## Mg₆LiN₄ in P4̄3m, (211) face
DFT-PBEsol results
remark: perhaps lowered by a distortion
surface formation energy: 0.1 J/m^2

## Al₃Cu₁₂Si₄ in I4̄3d
DFT (r2SCAN) results
shear modulus μ: 28 GPa
E: 78 GPa

## Ga₂In₄Sr₃As₆ in C2/c, (001) face
DFT (r2SCAN) results
surface formation energy: 0.8 J/m^2

## AuBa₂P in Fm3̄m
r2SCANh results
calculated electronic band gap: 1.2 eV